DFT results

dimerized Si(100) (2×1) fully covered by OH/H pairs, one per dimer, with the OH groups in line along one side of the row, C atom (in a molecule with no bond to the surface; bonded to 2 O and C) of intact adsorbed CF3COOH, coverage 0.85 per nm²; r2SCAN+rVV10 (remark: the surface is metastable, as it has a lower form; at best metastable, as a reacted form is lower); shortest bond length C-O: 1.21 Å; longest bond length C-O: 1.30 Å; bond length C-C: 1.55 Å; height above the adsorbate-free surface's top heavy atom: 1.3 Å